Calculated properties

r2SCAN run on TiN (space group Fm-3m, No. 225), ordered substitutional alloy with Zr occupying 1/8 of the Ti sites, neutral Ti7ZrN8 cell of symmetry Fm-3m, in tension along [100], other stresses relaxed finished: volumetric strain at a tensile strain of 1% = 0.6 %, volumetric strain at a tensile strain of 2.5% = 1.6 %, volumetric strain at a tensile strain of 5% = 3.3 %, volumetric strain at a tensile strain of 7.5% = 5.0 %, volumetric strain at a tensile strain of 10% = 6.8 %, volumetric strain at a tensile strain of 12.5% = 8.5 %